Q: What does r2SCAN meta-GGA give for Sn3SeTe2 [I4/mmm] (+1.5% uniaxial strain along [001])?
A: The ΔE vs. the undeformed cell is 2.466 meV/atom and the σ_uniaxial (tensile > 0) is 1.693 GPa.